Simulation summary

We ran HSE06 on an O vacancy defect near the interface of an amorphous Al2O3 film with a β-Ga2O3(-201) substrate (z = 5.0 Å into a-Al2O3 (z = 0 at interface 1), bonding neighbors: 3 Al) (remark: one site in one model; shallow levels aren't counted; a lower structure may be missing) and found that its stable charge across the gap of β-Ga2O3 is 2 e.